substitutional As at a Si dangling-bond site back-bonded to three N atoms near the SiO2/Si3N4 interface, within non-crystalline Si3N4, 2.0 Å from interface no. 1
functional: DFT-HSE06
remark: one site in one model; one charge is only metastable; the glass itself may hold the carrier; this method missed its lab check
E_t − E_v (0/-1), a-Si3N4: 4.61 eV